Calculations on Mg4RhCu (P4/mmm) with DFT (PBEsol) (remark: without LO-TO splitting) yield a highest optical phonon frequency at Γ of 332 cm-1.